Computed values

Q: What does r2SCAN meta-GGA give for La2AgSi2 (No. 12)?
A: The density of states within about 0.2 eV of the Fermi energy is 0.545 states/eV per atom.

Q: What does HSE06 hybrid DFT give for TaMoN2 (P-3m1) (remark: doubtful: it includes the strain energy of another functional's geometry)?
A: The heat of formation is -0.7 eV/atom.

Task: estimate the DFT-LDA result for the (11-20) surface of SrAl2 (P6/mmm) (9.3 Å film).
Answer: density of states within about 0.2 eV of the Fermi energy 0.735 states/eV per atom

Task: estimate the DFT-LDA result for the (1 1 0) facet of tetrataenite (FeNi) (t_film = 8.7 Å) (remark: doubtful: it includes the strain energy of another functional's geometry).
Answer: γ_surf 3.0 J m-2

Q: What does HSE06 hybrid DFT give for O substituting for F in SrMoF6 (No. 148) (4.17% O doping)?
A: The density of states within about 0.4 eV of the Fermi energy is 0.000 states/eV per atom, the net spin magnetisation per cell is 7 μB and the highest spin magnetic moment among all atomic sites is 1.285 μB.

Task: estimate the DFT (PBEsol) result for Zn substituting for In (site 1 of 2) in In2Al4N5As (No. 156) (1 out of 6).
Answer: substitutional energy -1.0 eV

Q: What does HISS give for a neutral He interstitial in Mg4Zn3 (P6/mmm) (42-atom cell)?
A: The density of states within about 0.4 eV of the Fermi energy is 0.258 states/eV per atom.

Task: estimate the DFT (PBEsol) result for a neutral Nb-on-Pd antisite in NbRhPtPd (I-4m2) (32-atom cell, from the pure elements).
Answer: energy of formation -0.1 eV

Q: What does r2SCAN meta-GGA give for a ZrAu2(1 0 0) slab (No. 139) (t_film = 3.5 Å)?
A: The density of states within about 0.2 eV of the Fermi energy is 0.936 states/eV per atom.

Q: What does HSE06 hybrid DFT give for the (001) surface of MgZnS2 (Pnma) (13.7 Å film)?
A: The electron affinity χ is 3.1 eV.

Q: What does r2SCAN meta-GGA give for Ti substituting for Hg in tiemannite (mercury selenide) (1 out of 16)?
A: The unit cell dimension a is 6.179 Å, the average distance from the dopant site to its 4 nearest neighbors is 2.496 Å and the ΔV_atom/V_atom is -0.193 %.

Q: What does HSE06 hybrid DFT give for SrMg6La5 (No. 71)?
A: The density of states within about 0.4 eV of the Fermi energy is 0.872 states/eV per atom.

Q: What does mBEEF give for BaO4 (No. 15)?
A: The density of states within about 0.2 eV of the Fermi energy is 1.181 states/eV per atom.

Q: What does optB88-vdW give for neutral antisite vanadium on the Sb sublattice in Hf6VSb2 (No. 157) (simulation box of 27 atoms)?
A: The density of states within about 0.4 eV of the Fermi energy is 0.892 states/eV per atom.

Q: What does DFT (PBEsol) give for a neutral As vacancy (site 6 of 7) in Ga3Al5As7Sb (No. 8) (vs. pure elements, 32 atoms/cell)?
A: The energy of formation is 3.4 eV.

Q: What does r2SCAN meta-GGA give for YRhPtSi2 (Cmme)?
A: The density of states within about 0.4 eV of the Fermi energy is 0.323 states/eV per atom.